Simulation summary

Within r2SCAN+rVV10, the reaction N-H* + MoO2Cl2 → N-MoOCl2(OH)* on AlN(0001), with NH2 on three in four of the top Al atoms and NH3 on the rest (1.00 nm² cell) (remark: this method missed its lab check on barriers; a higher saddle may lie on the way; includes a surface proton's move; other bonds change too; the polar slab has an unscreened field) is found to have a transition-state energy relative to the adsorbed state of 0.42 eV.